{"compound": "amorphous InGaZnO4 (cooled at 270 K/ps)", "system": "O atom (bonded to 4 In; 2.48 Å from the defect) at interstitial H (charge -1; as H on metal; nearest metals In at 1.8 Å, In at 1.9 Å, In at 2.6 Å, Zn at 3.2 Å and In at 3.6 Å)", "method": "r2SCAN meta-GGA", "remark": "not checked against measurements; a learned potential made the glass; usually not the lowest form at this charge; without the cell's charged background, about 0.2 eV higher per unit of positive charge; with the core hole its sign may differ", "O 1s binding energy shift in the initial-state approximation, relative to the O mean in the pristine film [eV]": -0.38, "change in the atom's initial-state O 1s binding energy on introducing the defect [eV]": -0.26}
{"compound": "amorphous In-Ga-Zn oxide (In:Ga:Zn = 1:2:1)", "system": "O atom (bonded to 2 Ga; to 3 Ga and 1 Zn without the defect; 3.93 Å from the defect) at an O vacancy (charge +2; the missing O was bonded to 3 Ga; nearest metals Ga at 2.0 Å, Ga at 2.1 Å, Ga at 2.2 Å, Zn at 2.7 Å and Zn at 3.1 Å)", "method": "r2SCAN meta-GGA", "remark": "not checked against measurements; a learned potential made the glass; without the cell's charged background, about 0.2 eV higher per unit of positive charge; with the core hole its sign may differ", "O 1s binding energy shift in the initial-state approximation, relative to the O mean in the pristine film [eV]": -0.35, "change in the atom's initial-state O 1s binding energy on introducing the defect [eV]": -0.13}
{"compound": "amorphous In-Ga-Zn oxide (In:Ga:Zn = 1:1:2)", "system": "O atom (of a hydroxyl; neighbours Ga at 1.88 Å (which has 4 O), Zn at 2.04 Å (4 O); H at 0.981 Å; 0.98 Å from the defect) at interstitial H (charge +1; as a hydroxyl; nearest metals Ga at 2.3 Å, Zn at 2.4 Å, Ga at 2.7 Å, Zn at 2.9 Å and Ga at 3.6 Å)", "method": "r2SCAN meta-GGA", "remark": "not checked against measurements; a learned potential made the glass; without the cell's charged background, about 0.2 eV higher per unit of positive charge; with the core hole its sign may differ", "O 1s binding energy shift in the initial-state approximation, relative to the O mean in the pristine film [eV]": 0.61, "change in the atom's initial-state O 1s binding energy on introducing the defect [eV]": 0.83}
{"compound": "a-InGaO (In:Ga = 3:1)", "system": "O atom (bonded to 3 In and 1 Ga; 2.73 Å from the defect) at an O vacancy (charge 0; the missing O was bonded to 2 In and 2 Ga; nearest metals Ga at 1.8 Å, In at 1.9 Å, Ga at 2.2 Å, In at 2.7 Å and Ga at 3.3 Å)", "method": "r2SCAN meta-GGA", "remark": "not checked against measurements; a learned potential made the glass; it may ionize in a larger cell; with the core hole its sign may differ", "O 1s binding energy shift in the initial-state approximation, relative to the O mean in the pristine film [eV]": 0.21, "change in the atom's initial-state O 1s binding energy on introducing the defect [eV]": 0.20}
{"compound": "non-crystalline In–Ga–Zn oxide with [In]:[Ga]:[Zn] = 4:2:3", "system": "O atom (bonded to 1 In, 1 Ga and 2 Zn; 2.99 Å from the defect) at an O vacancy (charge +2; the missing O was bonded to 1 In, 1 Ga and 1 Zn; nearest metals Zn at 2.1 Å, Ga at 2.4 Å, In at 2.5 Å, In at 3.0 Å and Zn at 3.0 Å)", "method": "r2SCAN meta-GGA", "remark": "not checked against measurements; a learned potential made the glass; without the cell's charged background, about 0.2 eV higher per unit of positive charge; with the core hole its sign may differ", "O 1s binding energy shift in the initial-state approximation, relative to the O mean in the pristine film [eV]": 0.32, "change in the atom's initial-state O 1s binding energy on introducing the defect [eV]": 0.16}
{"compound": "non-crystalline In–Ga–Zn oxide with [In]:[Ga]:[Zn] = 1:3:2", "system": "O atom (bonded to 1 In, 1 Ga and 1 Zn; 2.53 Å from the defect) at interstitial H (charge -1; as H on metal; nearest metals Ga at 1.6 Å, Ga at 2.5 Å, Zn at 2.8 Å, Zn at 2.9 Å and Zn at 3.4 Å)", "method": "r2SCAN meta-GGA", "remark": "not checked against measurements; a learned potential made the glass; usually not the lowest form at this charge; includes a lasting rearrangement of the glass; without the cell's charged background, about 0.2 eV higher per unit of positive charge; with the core hole its sign may differ", "O 1s binding energy shift in the initial-state approximation, relative to the O mean in the pristine film [eV]": -0.28, "change in the atom's initial-state O 1s binding energy on introducing the defect [eV]": -0.05}
{"compound": "non-crystalline In–Ga–Zn oxide with [In]:[Ga]:[Zn] = 2:1:1", "system": "O atom (bonded to 3 In and 1 Ga; 2.73 Å from the defect) at an O vacancy (charge 0; the missing O was bonded to 1 In and 2 Ga; nearest metals Ga at 1.6 Å, Ga at 1.6 Å, In at 2.1 Å, Zn at 3.2 Å and In at 3.2 Å)", "method": "r2SCAN meta-GGA", "remark": "not checked against measurements; a learned potential made the glass; with the core hole its sign may differ", "O 1s binding energy shift in the initial-state approximation, relative to the O mean in the pristine film [eV]": 0.13, "change in the atom's initial-state O 1s binding energy on introducing the defect [eV]": -0.05}
{"compound": "a-InGaO (In:Ga = 1:2)", "system": "O atom (bonded to 3 Ga; 3.50 Å from the defect) at interstitial H (charge -1; as a hydroxyl; nearest metals In at 2.6 Å, In at 2.8 Å, Ga at 2.9 Å, Ga at 3.0 Å and Ga at 3.4 Å)", "method": "r2SCAN meta-GGA", "remark": "not checked against measurements; a learned potential made the glass; metals trap two of the electrons, and in HSE06 such forms are almost never as stable as charge +1; without the cell's charged background, about 0.2 eV higher per unit of positive charge; with the core hole its sign may differ", "O 1s binding energy shift in the initial-state approximation, relative to the O mean in the pristine film [eV]": 0.07, "change in the atom's initial-state O 1s binding energy on introducing the defect [eV]": -0.10}